| Formula | Space group | Case | Method | Incompressibility [GPa] | experiment |
|---|---|---|---|---|---|
| orthorhombic Y2Si | No. 63 | - | r2SCAN meta-GGA | 63 | - |
| clerite (MnSb2S4) | - | - | r2SCAN+rVV10 | 38 | - |
| orthorhombic LaAu3Sn2 | No. 71 | - | r2SCAN meta-GGA | 79 | - |
| Nb2Be | I4/mcm | - | r2SCAN meta-GGA | 171 | - |
| orthorhombic GaAl4Sb5 | No. 44 | - | r2SCAN+rVV10 | 57 | - |
| cubic Mn6FeSnN2 | No. 225 | - | r2SCAN meta-GGA | 130 | - |
| tetragonal ScHfSb | No. 139 | - | r2SCAN meta-GGA | 94 | - |
| tetragonal Ba7In3O2 | No. 139 | - | r2SCAN meta-GGA | 29 | - |
| CrBe16Sn7Ge8As32 | P-4 | - | r2SCAN meta-GGA | 72 | - |
| rhombohedral Y2CoRu3 | No. 166 | - | r2SCAN+rVV10 | 160 | - |
| Ca5Sn2As6 | Pbam | - | r2SCAN meta-GGA | 48 | - |
| Ta5W3 | Im-3m | no spin | r2SCAN+rVV10 | 249 | - |
| cubic Ba2ZrTiO6 | No. 225 | - | r2SCAN meta-GGA | 172 | - |
| tetragonal CuGa5Te8 | No. 111 | - | r2SCAN+rVV10 | 39 | - |
| rhombohedral Cu5Ge | No. 155 | - | r2SCAN+rVV10 | 158 | - |
| FeNb2O6 | Pbcn | - | r2SCAN meta-GGA | 160 | - |
| Ca4MgO5 | I4 | - | r2SCAN meta-GGA | 117 | - |
| double perovskite La2ZnIrO6 | - | - | r2SCAN meta-GGA | 169 | - |
| hexagonal LiCl (lithium chloride) | No. 186 | - | r2SCAN+rVV10 | 28 | LiCl (rock salt, Fm-3m): bulk modulus = 31.53 GPa (single crystal, from stiffness constants) |
| orthorhombic Hg3Se2S | No. 44 | - | DFT (PBEsol) | 54 | - |
| tetragonal Hf5IrAl2 | No. 140 | - | r2SCAN meta-GGA | 122 | - |
| monoclinic BaV4O9 | No. 13 | - | r2SCAN+U | 89 | - |
| monoclinic SiSeS | No. 14 | - | r2SCAN+rVV10 | 17 | - |
| orthorhombic SrZnO2 (strontium zincate) | No. 62 | - | r2SCAN meta-GGA | 104 | - |